Simulation summary

1. CdZnMg4O6 (C2/m): SevenNet-0 (machine-learned potential) formation energy per atom -2.2 eV per atom
2. Ga5AlP6 (Cm): PBEsol+D3 (remark: doubtful: it includes the strain energy of another functional's geometry) formation energy per atom -0.4 eV per atom
3. Ga3Al3As4Sb2 (Cm): PBE formation energy per atom -0.3 eV per atom
4. InScBiSbTe6, two-dimensional (2D) nanosheet: PBE formation energy per atom -0.4 eV per atom
5. GaLiGe (P63mc): PBEsol formation energy per atom -0.3 eV per atom
6. Mo2W2NbTa (Amm2): PBEsol formation energy per atom -0.1 eV per atom
7. ZrHfBr7Cl (P1): PET-MAD-S 1.6+D3(BJ) (machine-learned potential) formation energy per atom -1.9 eV per atom
8. CaSrC2O6 (Pmc21): PBEsol (remark: doubtful: it includes the strain energy of another functional's geometry) formation energy per atom -2.4 eV per atom